First-principles data

formula & space group & case & method & remark & surface energy [J/m2] \\
\hline
Ru2RhAl3 & P-3m1 & (10-10) surface, 10.9 Å film & WC & doubtful: it includes the strain energy of another functional's geometry & 3.0 \\
(001) AsHfRh surface & Pnma & 11.3 Å thick & AM05 & doubtful: it includes the strain energy of another functional's geometry & 2.3 \\
(11$\bar{2}$0) CIrV$_2$ surface & R3m & 7.1 Å thick & PBEsol & - & 3.5 \\
Hf3NbCN2 & Imm2 & (010) surface, 11.3 Å film & r²SCAN & - & 1.6 \\
(110) CoHfInIr surface & F$\bar{4}$3m & 6.7 Å thick & HSE06 & doubtful: it includes the strain energy of another functional's geometry & 2.0 \\
(110) NbSi$_6$W$_2$ surface & I4/mmm & 6.8 Å thick & r²SCAN & - & 2.3 \\
Ca2Ti2SnO8 & C2/m & (110) surface, 10.5 Å film & vdW-DF2 & doubtful: it includes the strain energy of another functional's geometry & 0.9 \\
(010) Ag$_5$Al surface & Cmmm & 12.1 Å thick & EAM (force field) & - & 1.0 \\